WC run on ordered In₀.₅Al₀.₅N (#166) finished: calculated smallest valence-to-conduction band gap at the same k-point = 2.183 eV; vs observed: In0.5Al0.5N (alloy, wurtzite, P63mc): optical gap = 2.56 eV (film, sputtered on sapphire, degenerate n-type 10^20-10^21 cm-3, Burstein-Moss shifted)